crystal  symmetry  method  lattice constant a [Å]  unit-cell parameter c [Å]  calculated density [g/cm3]  average nearest-neighbour interatomic distance [Å]
Ga6InP7  R3, #146  DFT-HSE06  10.34  9.572  4.219  2.375